When Fe5Cu4 [#139] is calculated with r2SCAN+DMFT at 600 K with a fixed double counting, the resistivity's change with a tenth of the assumed scattering rate is 4 %, the paramagnet's power factor at 600 K by DMFT is 0.4 μW/(cm K²) and the paramagnet's electronic thermal conductivity at 600 K by DMFT is 13.4 W/(m K).
When HfCoGe [#62] is calculated with r2SCAN+DMFT at 600 K with a fixed double counting, the resistivity's change with a tenth of the assumed scattering rate is 73 %.
We ran r2SCAN+DMFT at 600 K with a fixed double counting on MnPd7 [Fm-3m] and found that its resistivity's change with a tenth of the assumed scattering rate is 76 %.
When SmFe2Co2B [#35] is calculated with r2SCAN+DMFT at 600 K with a fixed double counting, the resistivity's change with a tenth of the assumed scattering rate is 3 %, the paramagnet's power factor at 600 K by DMFT is 0.0 μW/(cm K²) and the paramagnet's electronic thermal conductivity at 600 K by DMFT is 11.0 W/(m K).
When B20 manganese monosilicide [#198] (j: 1.5, double counting: fixed, bands: r2scan, kelvin: 600) is calculated with r2SCAN+DMFT at 600 K with J = 1.5 eV and a fixed double counting, the resistivity's change with a tenth of the assumed scattering rate is 0.00 %, the paramagnet's power factor at 600 K by DMFT is 0.1 μW/(cm K²) and the paramagnet's electronic thermal conductivity at 600 K by DMFT is 6.5 W/(m K).
We ran r2SCAN+DMFT at 600 K with J = 1.2 eV and a fixed double counting on YFe5B2 [#71] (j: 1.2, double counting: fixed, bands: r2scan, kelvin: 600) and found that its resistivity's change with a tenth of the assumed scattering rate is 3 %, its paramagnet's power factor at 600 K by DMFT is 0.0 μW/(cm K²) and its paramagnet's electronic thermal conductivity at 600 K by DMFT is 10.7 W/(m K).
When Hf2ZrCo9 [#166] is calculated with r2SCAN+DMFT at 600 K with a fixed double counting, the resistivity's change with a tenth of the assumed scattering rate is 64 %.
When ThZr2Co9 [#166] is calculated with r2SCAN+DMFT at 600 K with a fixed double counting, the resistivity's change with a tenth of the assumed scattering rate is 62 %.
We ran r2SCAN+DMFT at 600 K on Tl2Ru2O7 [#227] and found that its resistivity's change with a tenth of the assumed scattering rate is 10 %, its paramagnet's electronic thermal conductivity at 600 K by DMFT is 4.4 W/(m K) and its paramagnet's power factor at 600 K by DMFT is 0.7 μW/(cm K²).
We ran r2SCAN+DMFT at 600 K with a fixed double counting on MnPtZn2 [#59] and found that its resistivity's change with a tenth of the assumed scattering rate is 3 %, its paramagnet's power factor at 600 K by DMFT is 1.1 μW/(cm K²) and its electrons' thermal conductivity at 600 K by DMFT is 9.8 W/(m K).
We ran r2SCAN+DMFT at 600 K with J = 1.1 eV and a fixed double counting on Fe2IrGa [#216] (j: 1.1, double counting: fixed, bands: r2scan, kelvin: 600) and found that its resistivity's change with a tenth of the assumed scattering rate is 0.00 %, its paramagnet's power factor at 600 K by DMFT is 0.0 μW/(cm K²) and its paramagnet's electronic thermal conductivity at 600 K by DMFT is 9.2 W/(m K).
We ran r2SCAN+DMFT at 600 K with a fixed double counting on Tc8Rh [#139] and found that its resistivity's change with a tenth of the assumed scattering rate is 84 %.